{"compound": "rutile SnO2", "system": "Ni interstitial, defect charge +2, spin magnetic moment 2 μB", "method": "r2SCAN meta-GGA", "on-site IFC of Ni (softest axis) [eV/Å²]": 6.9, "on-site force constant of Ni along the intermediate principal axis [eV/Å²]": 13.1, "maximum principal value of the onsite force-constant tensor Φii of the nickel atom [eV/Å²]": 33.4}